FrPaCl₆ [R3̄m, no. 166]
functional: r2SCAN+rVV10
shortest Pa–Cl distance: 2.55 Å
shortest Fr–Cl distance: 3.94 Å